Calculated properties

gaseous NbBr5 / PBE0-D3(BJ) / shortest Nb–Br(ligand) distance from the central Nb: 2.417 angstrom / longest Nb–Br distance, centre to ligand: 2.468 angstrom / intrinsic atomic orbital charge of the central Nb atom: 1.08 e / Bader atomic charge at the Nb centre: 2.16 e